Computed values

Within r2SCAN+rVV10 with HSE06 band edges, Fm-3m Pd(100) on F-43m AlSb(100) (remark: this method failed a lab check: a barrier's change between two metals on one substrate) is found to have a Φ$_{Bn}$ of 1.10 eV and a Φ$_{Bp}$ of 0.46 eV.
Within r2SCAN+rVV10, P-3m1 PtSe2(0001) on I-42d AgInTe2(001) is found to have a shortest interatomic distance across the interface of 3.27 Å and an interfacial dipole of 0.15 eV.